First-principles data

4H-carborundum, interstitial W, 4H polytype, neutral, 1e20 defects/cm³, 300 K, relaxation-time approximation / HSE06 (partly with r2SCAN force constants) + T-matrix and Boltzmann transport (remark: the same calculation in r2SCAN missed its lab check; from a small supercell, whose images affect the defect strongly) / 50% accumulation frequency of the lattice thermal conductivity: 2.1 THz / phonon mean free path at 50% cumulative thermal conductivity: 1100 nm